Calculated properties

1. LaNaO12Sr2Ti4 (P-42m, No. 111), Na_Ti (q = 0), 40-atom supercell, referenced to the pure elements: GGA-PBE E_form 10.9 eV
2. α-MnS (Fm-3m), (001) surface, 20.4 Å film: GGA-PBE (remark: not the ground state) E_surf 0.3 J m-2
3. tetragonal BaFe2As2 (I4/mmm), (101) surface, 11.3 Å film: r2SCAN meta-GGA (remark: doubtful) N(E) within ~0.2 eV of E_F 0.965 states/eV per atom
4. K2S (Fm-3m): r2SCAN meta-GGA theoretical max. energy gap near E_F 2.755 eV, theoretical highest occupied to lowest unoccupied eigenvalue gap 2.755 eV
5. (001) HfN3Ti2 surface (Immm, No. 71), film thickness 4.6 Å: GGA-PBE (remark: doubtful: it includes the strain energy of another functional's geometry) E_surf 2.8 J m-2
6. ordered Cd0.75Zn0.25Te0.25Se0.75 (R3m, No. 160): Stillinger-Weber (force field) G_H 28.78 GPa, isotropic Young's modulus in the Voigt–Reuss–Hill (VRH) scheme 73.54 GPa, maximum zone-centre vibrational frequency of the computational cell 290.7 1/cm, Cd3ZnTe4–Cd3ZnSe4 mixing energy (P-43m endmembers as reference) 13.14 meV/atom, Voigt-Reuss-Hill Poisson ratio ν_VRH 0.278, isotropic aggregate V_P 4.047 km s⁻¹
7. ordered SrCaSi0.5Ge0.5 (Pmn2_1, No. 31), Y_Ca (next to 1 Ge and 3 Si), site fraction 1/8: AM05 (remark: doubtful: it includes the strain energy of another functional's geometry) substitution energy E_sub 0.2 eV
8. (100) HgMg2SeTe2 surface (Imm2, No. 44), film thickness 6.7 Å: GGA-PBEsol conduction band minimum below the vacuum level 3.8 eV
9. ordered Si0.5Ge0.5 (Pmma, No. 51), V_Si (q = 0), biaxially strained by +3% in the (010) plane ({110} in cubic notation), cell of 32 atoms: GGA-PBEsol (remark: doubtful) total spin magnetic moment of the cell 0.370 μ_B, maximum site-projected spin moment 0.044 μ_B
10. InBP2 (R3m): MACE-MPA-0 (machine-learned potential) V/N 18 Å^3/atom
11. (010) AgPS3 surface (C2/m, No. 12), film thickness 10.1 Å: GGA-PBEsol E_surf 0.3 J m-2
12. AlGa2N3 (Cm, No. 8), C_N (site 4 of 6), doped with 5.56% carbon: PBEsol+D3 (remark: doubtful: the moment doesn't fit the electron count, so bands are partly filled on this k-mesh) total spin magnetic moment of the cell 0.823 μ_B, maximum site-projected spin moment 0.113 μ_B